{"formula": "KCu3P3O8F6", "sg": "C2/c", "xc": "r2SCAN+U", "EFG Vzz (K) [×10²¹ V/m²]": -2.98, "asymmetry parameter of the electric field gradient at K": 0.09, "magnitude of e²qQ/h at the K site [MHz]": 4.35, "highest ν_NQR(K) [MHz]": 2.18}
{"formula": "strontium lead tin telluride (SrPb2Sn3Te6)", "sg": "C2/m", "xc": "r2SCAN+rVV10", "ΔE_hull [meV atom⁻¹]": 26, "cohesive energy [eV/atom]": 3.42, "D_calc [g/cc]": 6.69, "formation energy with SOC [eV/atom]": -0.583}
{"formula": "Y4AsTe2S", "sg": "P2/m", "xc": "r2SCAN+rVV10", "mean atomic volume [Å^3/atom]": 26}
{"formula": "lanthanum gallium bromide (LaGaBr4)", "sg": "C2/m", "xc": "r2SCAN+rVV10", "calculated energy band gap [eV]": 2.7}